Simulation summary

| Compound | Case | Method | Remark | E$_{B}$(Mg 2p3/2) − E$_{B}$(substrate Mg 2p3/2) [eV] | Mg 2p3/2 CLS in the initial-state approximation, relative to the substrate peak [eV] | Mg 2p3/2 core-level shift from the substrate line (final-state part only) [eV] |
|---|---|---|---|---|---|---|
| hydroxylated MgO(111) surface with 13.1 bridging OH groups per nm² | surface Mg atom (bonded to 5 O; 1.1 Å below the adsorbate-free surface's top heavy atom; one of 2 alike) beside intact adsorbed SiCl4, surface coverage 1.09 nm⁻² | r2SCAN ΔSCF on r2SCAN+rVV10 geometries | its lab check passed, but had no case like this; a bond of the surface opens | 0.31 | 0.19 | 0.12 |